compound	symmetry	functional	lowest Γ-point phonon frequency excluding acoustic modes (imaginary reported as negative) [cm⁻¹]
YScN2	P4/mmm	DFT-PBE	-176.1
As1 Br2 K1 Sn2	P-6m2	DFT-PBE	42.99